First-principles data

L12 GaPu<sub>3</sub>, (111)-oriented surface, 10.3 Å film; EV93 (remark: not the ground state); magnetic moment: 4.41 μB/atom
Co<sub>4</sub>Ir<sub>3</sub> in Imm2; r2SCAN (remark: not the ground state); magnetic moment: 1.19 μB/atom
NiCo<sub>4</sub> in Immm, (001)-oriented surface, 18.3 Å film; HSE06; magnetic moment: 1.69 μB/atom
Hf2CrIr in P4/mmm; HSE06; magnetic moment: 0.25 μB/atom
alpha-TeVO4 in P21/c, (001) surface, 12.1 Å film; optPBE-vdW; magnetic moment: 0.17 μB/atom
Co<sub>3</sub>Si in Cmcm, (010)-oriented surface, 11.0 Å film; r2SCAN; magnetic moment: 0.95 μB/atom
quaternary Heusler CoFeCrGe, (110)-oriented surface, 4.0 Å film; HSE06; magnetic moment: 2.24 μB/atom
Ga<sub>2</sub>PdMn in P4/mmm; HSE06; magnetic moment: 0.80 μB/atom
Fe<sub>3</sub>Sc<sub>2</sub>Si in P6<sub>3</sub>/mmc; PBEsol; magnetic moment: 0.59 μB/atom
LaCoO3 in Pnma, (100) surface, 10.6 Å film; PBEsol; magnetic moment: 0.22 μB/atom
La2FeAlO6 in I4/m, (100) surface, 5.4 Å film; HISS (remark: not the ground state); magnetic moment: 0.50 μB/atom
Ni<sub>7</sub>Fe<sub>2</sub> in P-31m, (0001)-oriented surface, 18.1 Å film; WC; magnetic moment: 1.10 μB/atom
CoFe<sub>2</sub>B<sub>2</sub> in P4/mbm; BEEF-vdW; magnetic moment: 0.92 μB/atom
Cu<sub>2</sub>PtFe in P4mm, (110)-oriented surface, 3.8 Å film; LDA; magnetic moment: 0.85 μB/atom
CoFe<sub>7</sub> in I4/mmm; HSE06; magnetic moment: 2.68 μB/atom
ZnMnCr<sub>2</sub>F<sub>8</sub> in C2/m; r2SCAN (remark: not the ground state); magnetic moment: 1.08 μB/atom
rutile CrO<sub>2</sub> in P4<sub>2</sub>/mnm, (100)-oriented surface, 6.6 Å film; r2SCAN; magnetic moment: 0.67 μB/atom
Ni<sub>8</sub>PtPdCo<sub>2</sub> in C2/m; HSE06; magnetic moment: 1.02 μB/atom
CrMn2Ni in Fm-3m, (110) surface, 6.0 Å film; r2SCAN; magnetic moment: 3.25 μB/atom
SnTiZr, (001) film, about 8 Å thick (on the ordered crystal's own axes), with Ga for the outermost Sn; LDA; magnetic moment: 0.00 μB/atom
Bi<sub>3</sub>CoMn<sub>2</sub>S<sub>6</sub> in C2/m; r2SCAN; magnetic moment: 0.67 μB/atom
Fe<sub>3</sub>Si<sub>4</sub> in C2/m, (010)-oriented surface, 5.4 Å film; r²SCAN+rVV10; magnetic moment: 0.90 μB/atom
AmP in Fm-3m, (110) surface, 6.0 Å film; HSEsol; magnetic moment: 3.02 μB/atom
Al<sub>3</sub>Mn in P4<sub>2</sub>/mnm, (100)-oriented surface, 9.3 Å film; r²SCAN+rVV10; magnetic moment: 0.54 μB/atom